{"compound": "wolframite-type MnMoO4", "space_group": "P2/c", "method": "r2SCAN+rVV10", "shear elastic modulus [GPa]": 55, "Young's modulus (Y) [GPa]": 146}
{"compound": "Sc3Pd2Hg3", "space_group": "P-62m", "method": "r2SCAN", "shear elastic modulus [GPa]": 32, "Young's modulus (Y) [GPa]": 87}
{"compound": "InSbTe3", "space_group": "R-3m, no. 166", "method": "r2SCAN+rVV10", "shear elastic modulus [GPa]": 8, "Young's modulus (Y) [GPa]": 23}
{"compound": "Hf3B2", "space_group": "P4/mbm", "method": "r2SCAN", "shear elastic modulus [GPa]": 99, "Young's modulus (Y) [GPa]": 247}
{"compound": "Ca4Te3S", "space_group": "P-43m, no. 215", "method": "r2SCAN+rVV10", "shear elastic modulus [GPa]": 4, "Young's modulus (Y) [GPa]": 11}
{"compound": "Ba2Zr6BCl17", "space_group": "I4/m, no. 87", "method": "r2SCAN+rVV10", "shear elastic modulus [GPa]": 18, "Young's modulus (Y) [GPa]": 43}
{"compound": "InZr3N2", "space_group": "P63/mmc", "method": "r2SCAN", "shear elastic modulus [GPa]": 103, "Young's modulus (Y) [GPa]": 258}
{"compound": "MnFe4B2P", "space_group": "I4/mcm, no. 140", "method": "r2SCAN", "shear elastic modulus [GPa]": 122, "Young's modulus (Y) [GPa]": 302}
{"compound": "CaLu2ZrN4", "space_group": "Fmm2", "method": "r2SCAN", "shear elastic modulus [GPa]": 110, "Young's modulus (Y) [GPa]": 268}
{"compound": "BaMgO2", "space_group": "P3121, no. 152", "method": "r2SCAN", "shear elastic modulus [GPa]": 43, "Young's modulus (Y) [GPa]": 110}
{"compound": "La4CuO7", "space_group": "C2/m", "method": "r2SCAN+rVV10", "shear elastic modulus [GPa]": 58, "Young's modulus (Y) [GPa]": 152}
{"compound": "Y2Se", "space_group": "Cmcm, no. 63", "method": "r2SCAN+rVV10", "shear elastic modulus [GPa]": 39, "Young's modulus (Y) [GPa]": 97}
{"compound": "K2CuSb", "space_group": "Cmcm, no. 63", "method": "r2SCAN+rVV10", "shear elastic modulus [GPa]": 9, "Young's modulus (Y) [GPa]": 25}
{"compound": "Cu2PSe4", "space_group": "I-42m", "method": "r2SCAN", "shear elastic modulus [GPa]": 14, "Young's modulus (Y) [GPa]": 37}
{"compound": "Y3HfN4", "space_group": "R-3m, no. 166", "method": "r2SCAN", "shear elastic modulus [GPa]": 144, "Young's modulus (Y) [GPa]": 347}
{"compound": "Nb4Au", "space_group": "R-3m, no. 166", "method": "r2SCAN", "shear elastic modulus [GPa]": 37, "Young's modulus (Y) [GPa]": 104}